Computed values

Within r2SCAN+rVV10, ordered Cd₀.₇₅Zn₀.₂₅Se (I4̄2m) is found to have a shear modulus of elasticity of 17 GPa and a Young's modulus of 47 GPa.
RbAlSi (C2/m) was studied in r2SCAN+rVV10, where its shear modulus of elasticity equals 12 GPa and its Young's modulus equals 31 GPa.
Ca₂AuBi (Amm2) was studied in r2SCAN+rVV10, where its shear modulus of elasticity equals 16 GPa and its Young's modulus equals 43 GPa.
Within DFT (PBE), HfMo₄Ge₃ (Ima2) is found to have a shear modulus of elasticity of 94 GPa and a Young's modulus of 242 GPa.
Within r2SCAN meta-GGA, Ti₂OsIr₅B (P4/nmm) is found to have a shear modulus of elasticity of 176 GPa and a Young's modulus of 446 GPa.
Rb5Mn6F17 (Immm) was studied in r2SCAN+U, where its shear modulus of elasticity equals 28 GPa and its Young's modulus equals 73 GPa.
Within r2SCAN meta-GGA, MnCoSn4 (P4/nbm) is found to have a shear modulus of elasticity of 42.3 GPa and a Young's modulus of 105 GPa.
AgAu₂In₂ (P3̄m1) was studied in r2SCAN meta-GGA, where its shear modulus of elasticity equals 21 GPa and its Young's modulus equals 57 GPa.
Within r2SCAN+rVV10, SbO₂F (I4/m) is found to have a shear modulus of elasticity of 23.2 GPa and a Young's modulus of 57.1 GPa.
Os₂IrAl₅ (P4/mmm) (no spin) was studied in r2SCAN meta-GGA, where its shear modulus of elasticity equals 70 GPa and its Young's modulus equals 188 GPa.
Within r2SCAN meta-GGA, lithium metasilicate (C2/m) is found to have a shear modulus of elasticity of 118 GPa and a Young's modulus of 280 GPa.
Within r2SCAN meta-GGA, YAgSi (P6̄2m) is found to have a shear modulus of elasticity of 60 GPa and a Young's modulus of 148 GPa.